the gas-phase dissociative electron attachment e⁻ + H3PO3 → HOPHO⁻ + OH, parent molecule: phosphonic acid by PBE0-D3(BJ)//ωB97X-D3(BJ) (remark: not checked against measurements) -> 0 K thermochemical threshold energy 3.12 eV
N vacancy in a TiN(111)/amorphous HfO$_{2}$/TiN(111) stack with 5.2 more O per nm², 1.1 Å deep in the electrode from interface 1, site with 6 Ti nearest neighbours, areal density 8.6×10¹³ cm⁻² by GGA-PBEsol (remark: one site in one model; includes a wider rearrangement of the stack; not checked against measurements) -> E$_{form}$ (E$_{F}$ = electrode Fermi level, μ referenced to molecular N$_{2}$) 3.48 eV
MoOCl4 adsorbed on amorphous Si2N2O with 1.7 NH2, 3.4 OH and 3.4 NH per nm², coverage 0.85 per nm², intact by r2SCAN+rVV10 (remark: the gap nearly closes, so it's sensitive to the cell and method; one small patch, and a learned potential made the glass; the surface is metastable, as it has a lower form) -> shortest Mo-O bond length between adsorbate and surface 2.41 Å, shortest donor-H-to-acceptor distance in N-H···Cl hydrogen bonds from the surface 2.48 Å, largest Δr(Mo–Cl) upon adsorption 0.063 Å, largest Δr(Mo–O) upon adsorption 0.001 Å
gas-phase dissociation CuCl(NMe3) → CuCl + NMe3 by PBE0-D3(BJ)//ωB97X-D3(BJ) (remark: not checked against measurements) -> D_0 1.85 eV
LuNiAl$_{4}$ (Cmcm, no. 63), at the r2SCAN equilibrium geometry, lattice constants ordered a < c < b by GGA-PBEsol -> (ρ₀λ)_a, constant mean free path 11.8 ×10⁻¹⁶ Ω m², ρ₀λ product along b (constant mean free path approximation) 35.5 ×10⁻¹⁶ Ω m², c-axis ρ₀λ figure of merit in the constant-mean-free-path approximation 14.6 ×10⁻¹⁶ Ω m², resistivity scaling figure of merit ρλ (constant-λ approximation, from orientation-averaged σ) 16.5 ×10⁻¹⁶ Ω m²
the aqueous equilibrium [Ru(NO3)(H2O)5]²⁺ ⇌ [Ru(NO3)(OH)(H2O)4]⁺ + H⁺, ligand, in any protonation state: nitrate by PBE0-D3(BJ)/SMD//B3LYP-D4 with 12 explicit outer waters (remark: the same calculation in ωB97M-V/SMD missed its lab check; the method's mean absolute error on like measurements is 2.2 log units) -> negative base-10 logarithm of the acid dissociation constant at 25 °C 2.1
cyclo-C(CHCH$_{2}$)CHCHCHCHCH_ads at the Mo(110) surface by optB88-vdW//rev-vdW-DF2 (remark: the same calculation in rev-vdW-DF2 missed its lab check on binding energies) -> harmonic Gibbs free energy of adsorption at 10 Pa and 200 °C -2.31 eV, harmonic Gibbs free energy of adsorption at 10 Pa and 300 °C -1.99 eV, harmonic Gibbs free energy of adsorption at 10 Pa and 400 °C -1.68 eV
platinum in place of an tantalum atom in amorphous Ta$_{4}$N$_{5}$, sample mean, one value per site by PBEsol on r2SCAN geometries (remark: not checked against measurements; a learned potential made the glass) -> E$_{sub}$ (vs. bulk Pt and bulk Ta) 2.47 eV
intermediate of the gas-phase ligand exchange Al(CH3CH(CH3)O)(CH3)2 + BH3 → AlH(CH3)2 + BH2OCH(CH3)2, singlet, with both the reactant and the product bonds by ωB97X-D3(BJ) -> molar entropy at 298 K and 1 bar referenced to the isolated reactants -174.4 J/(mol K), additional inter-reactant Al–B bond distance 2.32 Å, Al-B MBO (additional reactant–reactant bond) 0.16, Hirshfeld fragment charge (first reactant) 0.20 e
polar dissociation of an isolated CF$_{2}$ICF$_{2}$I molecule to CF$_{2}$ICF$_{2}$⁺ and I⁻ by electron impact, parent molecule: tetrafluoro-1,2-diiodoethane by ωB97M-V//ωB97X-D3(BJ) (remark: not checked against measurements) -> 0 K thermochemical threshold energy 7.66 eV
substrate-free Hf$_{0.5}$Zr$_{0.5}$O$_{2}$ film 8 cation layers thick, cut parallel to the (011) plane of the monoclinic P21/c crystal, alternating Hf/Zr layers, coverage of 5 H$_{2}$O per 38 Å² surface cell on each side by r2SCAN+rVV10 (remark: not checked against measurements; some molecules are loosely bound and turn easily; sensitive to the arrangement of H) -> size of the vacuum-level shift from one face to the other 0.01 eV, shift in bulk-based ionization potential from the bare-slab value (averaged over both surfaces) -0.50 eV
ZnInGaO$_{4}$ (R3m, no. 160), Re atom occupying a Ga lattice site (Re$_\text{Ga}$) by r²SCAN -> Bader charge on Re for defect charge state q = +4 2.98 e, Bader charge on Re for defect charge state q = +3 2.75 e, Bader charge on Re for defect charge state q = +2 2.48 e, Bader charge on Re for defect charge state q = +1 2.16 e, Bader charge on Re for defect charge state q = 0 1.77 e
(101) surface of α-cristobalite SiO$_{2}$ with a single-silanol density of 4.9 nm⁻², ordered monolayer of the aminosilane C22H49NSi (O-H* + R-SiMe2(NMe2) → O-SiMe2R* + HNMe2, R = octadecyl), 2.45 × 10¹⁴ molecules/cm², 2 per cell by rev-vdW-DF2 (remark: this kind of calculation missed its lab check) -> coating thickness t (highest atom of the surface before coating to highest atom of the monolayer, H ignored) 12.3 Å
(001)Si/SiO$_{2}$ structure (model no. 2), model's 7 Si atoms bonded to two O and two Si in the Si in a stack by PBEsol on HSE06 geometries (remark: atoms' shifts narrowly missed their lab check; one small model of the interface; the frozen core made Si's shifts 12% too large in test molecules) -> site-averaged Si 2p XPS binding energy shift from the mean peak position inside the Si (initial-state approximation) 0.95 eV, minimum Si 2p binding-energy shift in the initial-state approximation, referenced to the mean line inside the silicon 0.76 eV, highest Si 2p binding energy shift in the initial-state approximation, referenced to the average inside the silicon 1.22 eV
SiCl(CH$_{3}$)$_{3}$(ads) → Si(CH$_{3}$)$_{3}$(ads) + Cl(ads) on the Ru(0001) surface by harmonic transition-state theory on RPBE//rev-vdW-DF2 -> log10 of the reverse rate constant in s⁻¹ at 300 °C, per site at unit coverages 1.0, log₁₀ of the surface reaction probability per collision from the gas phase at 300 °C -14.2
Al-substituted polar orthorhombic Hf$_{0.5}$Zr$_{0.5}$O$_{2}$ with Al on 6.25% of cation sites and 1.56% of the O sites vacant to compensate it, film orientation (001), biaxial strain -2%, one Hf$_{15}$Zr$_{15}$Al$_{2}$O$_{63}$ SQS, switching path: uniform, via Pbcm, oxygen through the cation planes by r²SCAN (remark: not checked against measurements) -> transition-state energy for polarization switching, relative to the initial polar state 133.0 meV per formula unit, energy difference between the reversed and initial states at fixed dopant positions 14.0 meV per formula unit, switched charge density along c divided by two (P$_{s}$) 71.5 μC cm⁻²
gaseous FeF2(CO), name: carbonyldifluoroiron by binary-encounter-Bethe (BEB) theory on Hartree-Fock orbitals with an ωB97M-V threshold (remark: not checked against measurements; Hartree-Fock's electronic state may differ from DFT's) -> σ$_{max}$ (total electron-impact ionization) 7.23 Å², electron energy E$_{max}$ at peak ionization cross section 120 eV
interstitial N at the coherent interface of C54 TiSi2(001) with O-terminated α-quartz SiO2(0001), most stable site, one solute atom per 0.59 nm², matched at 1:1 surface cells, rotated by 0.1°, SiO2 strained by -2.9% and -3.4%, with a the shortest axis and c the longest by r²SCAN (remark: an idealized interface, with no sites tried inside the SiO2) -> nearest Si neighbor distance of the N solute 1.70 Å, nearest Ti neighbor distance of the N solute 1.99 Å, atoms-in-molecules (AIM) charge of the N solute atom -2.20 e, N solute Voronoi volume 10.7 Å3
TaN (P$\bar{6}$m2, no. 187), Ru atom occupying a N lattice site (Ru$_\text{N}$), chemical-potential range limited by precipitation of the pure elements or by vacancies forming spontaneously, without other compounds as competing phases by RPBE on r2SCAN geometries (remark: not checked against measurements; may not be converged with the cell's size) -> Ru impurity formation energy in the Ta-rich limit, referenced to bulk Ru 7.96 eV, Ru impurity formation energy in the N-rich limit, referenced to bulk Ru 9.84 eV
aqueous cleavage of the B-O bond of B(OH)2-OSi(OH)3 (a cluster model of borosilicate glass) by F⁻ with NH4⁺, 3 additional explicit water molecules, 1 M preassociated etchant, associative pathway by PBE0-D3(BJ)/SMD//B3LYP-D4 (remark: this method missed its lab check) -> maximum Gibbs energy rise from the reactants or any minimum to a later transition state at 25 °C 57.1 kJ/mol, log10 of the Eyring rate constant per bond (s⁻¹) at 25 °C and 1 M preassociated etchant 2.8
Cl at the asymmetric 60° grain boundary (-9 3 4)/(-5 -1 20) in C11b MoSi2, lowest arrangement found, 3.32 solute atoms per nm² by r2SCAN + Landauer transport (remark: this method missed its lab check on pure metals' clean boundaries; the solute changed the boundary's structure; a lower structure may exist; sensitive to the cell, as the crystal has few channels) -> solute-induced increase in specific grain boundary resistance 10.0 fΩ m², resistance-area product 31.1 fΩ m², electron reflection coefficient R (mean), ($\bar{9}$ 3 4) side incidence 78.1 %, electron reflection coefficient R (mean), ($\bar{5}$ $\bar{1}$ 20) side incidence 81.4 %, G/A (Landauer) 0.02569 ×10¹⁵ S/m²
one Ir atom on free-standing monolayer 1H-MoS2 with one S vacancy in the upper face, at 6% biaxial tension, where it lands from above, in a periodic sheet of 80 atoms by r2SCAN+rVV10 -> E$_{HOMO}$ − E$_{vac}$ (atom side) -5.67 eV, E$_{LUMO}$ vs. vacuum level on the side with the atom -5.47 eV
amorphous WO$_{3}$ slab with a surface OH density of 4.1 per nm², modeling the native oxide on tungsten, reaction Ru(tmm)(CO)3 → Ru(tmm)(CO)2* + CO (Ru(tmm)(CO)3 = tricarbonyl(trimethylenemethane)ruthenium) at a full inhibitor layer of acetic acid (bound by AcOH + OH* → C2H3O2* + H2O; 3.4 per nm²), A = 1.46 nm² per cell by rev-vdW-DF2//r2SCAN+rVV10 (remark: not checked against measurements; from a constrained structure, not a true saddle; one patch of a glass that a learned potential made) -> apparent activation energy relative to the separated reactants 1.05 eV, energy barrier with respect to the adsorbed state 1.69 eV, inhibitor-induced shift in transition-state energy (inhibited minus uninhibited surface, each at its best site) -0.01 eV
m-HfO$_{2}$, H–Ti defect pair (H$_\text{i}$–Ti$_\text{Hf}$), charge 0, spin 1/2, about C1 symmetry, nucleus: H with 1 O at 0.99 Å and 1 Ti at 2.20 Å, part of the defect, 2.2 Å from the atom with the most spin by r2SCAN on HSE06 geometries -> isotropic hyperfine constant a of the ¹H nucleus 5.82 MHz, ¹H dipolar hyperfine coupling T (A∥ = a$_{iso}$ + 2T) 7.35 MHz, spin density integrated over the atom's Voronoi cell 0.013 electrons